Crystal	Case	Theory	Remark	log10(R_Cu(111)/R_SiOCH) for uptake at 150 °C	log10(R_Cu(111)/R_SiOCH) for uptake at 250 °C	log10(R_Cu(111)/R_SiOCH) for uptake at 350 °C
clean Cu(111) vs. methylated amorphous SiO₂ as a proxy for SiOCH, with Si-CH₃ and OH densities of 2.8 and 1.4 nm⁻²	initial uptake of pentakis(dimethylamido)tantalum after the inhibitor acetylacetone (enol) (100 Pa; a layer with a one-molecule gap in each cell wherever it stays), precursor pressure at the surface 10 Pa	transition-state theory on rev-vdW-DF2//r2SCAN+rVV10 (no better than guessing on published processes)	this method missed its lab check on sticking probabilities; first steps on ideal surfaces, not a film's selectivity; one patch of a glass that a learned potential made; the slab may have a lower form; this approach missed its lab check on selectivity; uptake on Cu(111) may be too high	-0.9	-1.8	-2.2